Calculated properties

r²SCAN+U predicts that Mn2Cm3Sb3O14 (R-3m) has a total moment μ_tot of 7 μB per formula unit and a spontaneous magnetization of 0.29 T.

DFT (r2SCAN) gives Y3CmV4O16 (C222) a total moment μ_tot of 7 μB per formula unit and a spontaneous magnetization of 0.25 T.

DFT (r2SCAN) predicts that LuCm(PO4)2 (I-4m2) has a total moment μ_tot of 7 μB per formula unit and a spontaneous magnetization of 0.56 T.

DFT (r2SCAN) gives Ba2Cu3CmO6 (P4/mmm) a total moment μ_tot of 0.00 μB per formula unit.

DFT (r2SCAN) gives AcCmV2O8 (I-4m2) a total moment μ_tot of 7 μB per formula unit and a spontaneous magnetization of 0.44 T.

DFT (r2SCAN) gives PaCm4O10 (I4/mmm) a total moment μ_tot of 25 μB per formula unit, a spontaneous magnetization of 1.45 T and a spin polarization at the Fermi level of 100 %.

r²SCAN+rVV10 predicts that Cm2GeCl2 (P-3m1) has a total moment μ_tot of 0.00 μB per formula unit.

DFT (r2SCAN) gives Cs2RbCmF6 (Fm-3m) a total moment μ_tot of 7 μB per formula unit and a spontaneous magnetization of 0.34 T.